At the PBE0-D3(BJ) level, the gas-phase reaction cyclo[CH2CH2CH2CH2CHCH] → chd + H2 (chd: 1,3-cyclohexadiene) (remark: the same calculation in ωB97M-V missed its lab check on main-group barriers) shows an Eyring activation enthalpy at 298 K (single step) of 243.8 kJ/mol and a ΔS‡(298 K, 1 bar), single step of -7 J/(mol K).
According to PBE0-D3(BJ)//ωB97X-D3(BJ), the ligand-exchange pathway from GeH4 + Al(CH3)3 to GeH3CH3 + AlH(CH3)2 in the gas phase (remark: not checked against measurements) has an activation enthalpy at 298 K relative to the separated reactants on the singlet surface of 98.5 kJ/mol.
According to ωB97M(2)//PBE0-D3(BJ), the gas-phase reaction GaMe3 + NH3 → GaMe2(NH2) + CH4 (remark: not checked against measurements; the barrier from the reactants' complex may be much higher) has an enthalpy of activation at 298 K (one step, relative to separated reactants) of 72.7 kJ/mol.
At the ωB97M(2)//PBE0-D3(BJ) level, the gas-phase reaction Ir(MeCp)(chd) → IrH(chd) + cyclo[C(CH2)CHCHCHCH] (chd: 1,3-cyclohexadiene) (remark: the same calculation in ωB97M-V missed its lab check on main-group barriers; the saddle lies below the separated products; a bond opens before this saddle, over an unknown barrier) shows an Eyring activation enthalpy at 298 K (single step) of 215.6 kJ/mol.